Simulation summary

- FeCoPtNi5 [P4/mmm]: PBEsol+DMFT largest long-lived d-shell local moment in the paramagnetic state 2.512 μB, largest instantaneous d-shell moment m_inst 2.741 μB
- tetragonal Ni4CoFeS8 [I-4m2], neutral vacant S site (VS) (next to 1 Co and 3 Ni), 28-atom cell, from the pure elements: r²SCAN+rVV10 ΔEf 2.68 eV